Calculated properties

Co3IrSc2 (0001) (space group R-3m), a half-occupied layer of Ir termination above Sc / DFT (r2SCAN) / vacuum work function 3.43 eV
GeNi5 (100) (space group C2/m), a half-occupied layer of NiGe termination above 2 Ni / DFT (r2SCAN) / vacuum work function 4.78 eV
Bi4Rh7S4 (110) (space group C2/m), a half-occupied layer of Rh termination above Rh / DFT (r2SCAN) / vacuum work function 4.77 eV
skutterudite NiSb3 (110), Sb termination above 2 Sb / DFT (r2SCAN) / vacuum work function 4.51 eV
C3Fe7 (10-11) (space group P63mc), C termination above Fe / DFT (r2SCAN) / vacuum work function 4.22 eV
Ag2CuAsSe4 (space group I-4), (001) surface, ending in half a plane of Se over AgCu / r2SCAN+rVV10 / vacuum work function 5.07 eV
Al2EuGe (001) (space group Pnma), Al termination above EuGe / DFT (r2SCAN) / vacuum work function 4.03 eV
AgCu4Dy (100) (space group F-43m), a half-occupied layer of Ag termination above 2 Cu / DFT (r2SCAN) / vacuum work function 4.28 eV
EuHg (space group Pm-3m), (110) surface, ending in EuHg over EuHg / DFT (r2SCAN) / vacuum work function 2.96 eV
AuIn4Rh (100) (space group P4/mmm), RhIn2 termination above AuIn2 / DFT (r2SCAN) / vacuum work function 4.40 eV
SrIn4 (space group I4/mmm), (101) surface, ending in Sr over In / DFT (r2SCAN) / vacuum work function 2.61 eV
Zr3TiZn8 (space group R3m), (0001) surface, ending in 3 Zn over Zr, Zn and Zr / DFT (r2SCAN) / vacuum work function 4.66 eV